Computed values

| Compound | System | Functional | Smallest distance between an hydrogen atom and any rhodium atom [angstrom] | Q<sub>Bader</sub> of solute H [e] | Additional expansion perpendicular to the boundary plane vs. the clean boundary [angstrom] |
|---|---|---|---|---|---|
| H-decorated Σ5 (210)[001] symmetric tilt GB in face-centred cubic Rh | interstitial, 6.19 solute atoms per nm² | DFT-r2SCAN | 1.90 | -0.09 | 0.08 |